First-principles data

tetragonal SrCaIr<sub>2</sub>Si<sub>2</sub> (P4mm, no. 99) / PET-OMat-S (machine-learned potential) / softest optical mode frequency at q = 0 (negative if unstable) 105.2 cm⁻¹